Li₂AlNbO₄ (P6₃/mmc, no. 194) by r2SCAN -> ρ 4.67 g/cm3, decomposition energy (negative if stable) 10 meV/atom, atomization energy per atom 5.85 eV atom⁻¹
spinel MgGa₂O₄ (Fd3̄m, no. 227) by DD-RSH-CAM with spin-orbit coupling -> calculated electronic band gap 6.80 eV
Rh₂HfGa (I4/mmm, no. 139), (100)-oriented surface by r2SCAN -> electron work function 4.25 eV
Ca₂Pt(OH)₂S₂ (C2/m, no. 12) by r2SCAN -> enthalpy of formation -1.69 eV atom⁻¹
K₂VSbSe₂S₃ (Pm, no. 6) by an optimally tuned hybrid (PBE-based, with a spin-orbit correction) -> min. direct gap minus Eg (optimally tuned hybrid DFT) 0.00 eV
PrAu2Al2 (P4/nmm) by r2SCAN -> shear modulus 44 GPa, tensile modulus 117 GPa
Ba₃Mo₂O₉ (P6₃/mmc, no. 194) by r2SCAN+U -> magnetic moment per atom 0.00 μB/atom
BaMn2AsN (Cmcm) by r2SCAN -> ρ 5.93 g/cm3, decomposition energy (negative if stable) 90 meV/atom, atomization energy per atom 4.03 eV atom⁻¹
Ba₂MgH₆ (P3̄m1, no. 164) by r2SCAN+rVV10 -> enthalpy of formation -0.60 eV atom⁻¹
Na₂SrTeI₂ (P4/nmm, no. 129), (001)-oriented surface by HSE06, as a correction to r2SCAN+rVV10 -> HSE06 ionisation potential (IP) 4.96 eV, E_vac − EC (HSE06) 2.41 eV
Ba₈Hf₆O₁₉ (P4/nmm, no. 129) by r2SCAN -> enthalpy of formation -3.48 eV atom⁻¹
BaCa₄Cu₂N₄ (P4/ncc, no. 130), (100)-oriented surface by r2SCAN (remark: may be polar) -> γ_surf 0.82 J/m^2
In₃GaO₆ (Cm, no. 8) by r2SCAN -> magnetic moment per atom 0.00 μB/atom
Y₁₆MnGa₁₅O₄₈ (P1̄, no. 2) by r2SCANh -> calculated electronic band gap 2.42 eV
BaCeO₃ (Imma, no. 74) by r2SCAN -> magnetic moment per atom 0.00 μB/atom
PbLaBiO₆ (P312, no. 149) by r2SCAN -> enthalpy of formation -1.75 eV atom⁻¹
GdHf₁₆(PN₄)(CN₂)₉N₁₄ (P3, no. 143) by r2SCAN -> compression modulus 173 GPa
Ag₃Co₃MnO₈ (P2/m, no. 10) by r2SCAN+U+rVV10 -> volume per atom 10.7 Å³/atom
Ti₄VN₅ (I4/m, no. 87) by r2SCAN -> ρ 5.51 g/cm3, decomposition energy (negative if stable) 8 meV/atom, atomization energy per atom 6.55 eV atom⁻¹, N(EF) 0.27 per eV per atom
TaNb₂O₇F (Pmmn, no. 59) by r2SCAN -> compression modulus 147 GPa
Sn₄SbTe₂ (R3̄m, no. 166) by PBEsol -> magnetic moment per atom 0.00 μB/atom
BaZr₂Ir₃PtAl₂ (P4/nmm, no. 129) by r2SCAN -> volume per atom 19.5 Å³/atom
Sc₁₇InTe₉S₁₈ (Imm2, no. 44) by HSEsol -> enthalpy of formation -1.83 eV atom⁻¹
SrO₂ (I4/mmm, no. 139) by HSE06 -> calculated minimum direct energy gap 4.67 eV
Ta₂Te₂O₁₁ (P2₁/c, no. 14) by r2SCAN -> enthalpy of formation -1.94 eV atom⁻¹
Ca₆TiO₈ (Fm3̄m, no. 225), (211)-oriented surface by r2SCAN (remark: on (211), C next to Ca, H to O) -> final-state energy for CH₄ dissociation onto adjacent sites (r2SCAN) -0.41 eV
CaYbS2 (R-3m) by r2SCAN -> volume per atom 22.3 Å³/atom
Rb₄KCuO₃ (Immm, no. 71) by r2SCAN+rVV10 -> ρ 3.87 g/cm3, atomization energy per atom 3.01 eV atom⁻¹
Li₃Ga₂N₃ (P3m1, no. 156), (011̄1)-oriented surface by r2SCAN (remark: may be polar) -> γ_surf 1.15 J/m^2
Ta₃GaN (Cmcm, no. 63), (130)-oriented surface by r2SCAN -> electron work function 4.23 eV
ZnO (P42/mnm) by r2SCAN -> compression modulus 138 GPa [experiment: ZnO (hexagonal, P63mc): bulk modulus = 143 GPa (293 K, polycrystal average from single-crystal data)]
LiMnScWO₆ (R3, no. 146) by HSE06 -> calculated electronic band gap 3.48 eV